DFT results

Within DFT (r2SCAN), tetragonal Nb2Pd9Te (#123) is found to have a B0 of 165 GPa.
Within DFT (r2SCAN), PdCuAg (C2/m) is found to have a 4d orbital population per Pd atom (occupied states) of 9.5, a barycentre of the filled part of the Pd 4d band referenced to the Fermi energy of -2.43 eV, a 3d orbital population per Cu atom (occupied states) of 9.8, a barycentre of the filled part of the Cu 3d band referenced to the Fermi energy of -2.30 eV, a 4d orbital population per Ag atom (occupied states) of 9.8 and a barycentre of the filled part of the Ag 4d band referenced to the Fermi energy of -4.73 eV.
Within r2SCAN+rVV10, galena (PbS) (Fm-3m) is found to have a modulus of elasticity in shear of 33.1 GPa, an E of 84.2 GPa, a Poisson coefficient of 0.27, a mass density of 7.58 g/cm3, a bulk modulus of 60.8 GPa and an elastic anisotropy index Aᵁ of 1.9. Experimentally, it has a shear modulus of 34.3 GPa (treated as isotropic solid), a Young's modulus of 83.3 GPa (galena, isotropic mean value for mineral), a Poisson's ratio of 0.267 (isotropic-solid value), a density of 7.6 g/cm³ (rock salt, 300 K) and a bulk modulus of 62 GPa (cubic, 293 K, polycrystal average from single-crystal data).
Within DFT (r2SCAN), orthorhombic TiSnBi (#70) is found to have a ρλ figure of merit along the worst transport axis of 29.7 ×10⁻¹⁶ Ω m².
Within DFT (r2SCAN), Sr5Pt2In (I4/mcm) is found to have a mean atomic volume of 33 A^3/atom.
Within DFT (r2SCAN), Np4PuS10 (I4/m) is found to have a ⟨V_Bader⟩(Np) of 18.6 Å3, a ⟨V_Bader⟩(Pu) of 18.5 Å3 and a ⟨V_Bader⟩(S) of 24.9 Å3.
Within DFT (r2SCAN), cubic PdGaSn (#216) is found to have a ⟨q_Bader⟩(Pd) of -0.89 e, a ⟨q_Bader⟩(Ga) of 0.37 e and a ⟨q_Bader⟩(Sn) of 0.52 e.
Within DFT (r2SCAN), tetragonal YSc4Al5 (#123) is found to have a volume-normalized absorption cross section of a small nanosphere in water (400–700 nm) of 14 μm²/μm³ and a volume-normalized absorption cross section of a small nanosphere in water (700–1350 nm) of 3.1 μm²/μm³.
monoclinic Co5FeO12 (#12) was studied in hybrid DFT (HSE06), where its highest Fe on-site moment magnitude within atom-centered spheres equals 2.83 Bohr magnetons and its highest Co on-site moment magnitude within atom-centered spheres equals 1.06 Bohr magnetons.
Within r2SCAN+rVV10, orthorhombic K2AgSrCl5 (#36) is found to have an electron effective mass along the a axis of 0.40 m_e, a c-axis electron effective mass of 0.45 m_e and an electron effective mass along the b axis of 0.59 m_e.
Sc6SiTe3Se2 (C2/m) was studied in DFT (r2SCAN), where its volume-normalized absorption cross section of a small nanosphere in water (400–700 nm) equals 15 μm²/μm³ and its volume-normalized absorption cross section of a small nanosphere in water (700–1350 nm) equals 11 μm²/μm³.
Recoil-free γ-ray resonance absorption by ruthenium-99 in tetragonal Co2RuIr (#119) was studied in DFT (r2SCAN), where its isomer shift (IS) at the Ru site relative to Ru metal equals -0.06 mm/s, its eQV_zz(Ru) equals -0.03 mm/s, its Vzz at the Ru nucleus equals -0.36 ×10²¹ V/m² and its asymmetry parameter η of the Ru EFG tensor equals 0.00.
Within hybrid DFT (HSE06), triclinic KFeNpN3 (#2) is found to have a calculated electronic band gap of 1.0 eV.
Within r2SCAN+U+rVV10, triclinic C12H18Fe3N4O18 (#2) is found to have a 2p orbital population per N atom (occupied states) of 3.4, a centroid of the occupied N 2p PDOS (E_VBM = 0) of -5.33 eV, a 1s orbital population per H atom (occupied states) of 0.4, a centroid of the occupied H 1s PDOS (E_VBM = 0) of -8.52 eV, a 3d orbital population per Fe atom (occupied states) of 6.1 and a centroid of the occupied Fe 3d PDOS (E_VBM = 0) of -3.35 eV.
hexagonal Mn3SbTe3 (#176) was studied in hybrid DFT (HSE06), where its calculated electronic band gap equals 0.0 eV.
tetragonal Fr3MnH5 (#140) was studied in r2SCAN+rVV10, where its ΔE to next VB (same spin) equals 0.31 eV.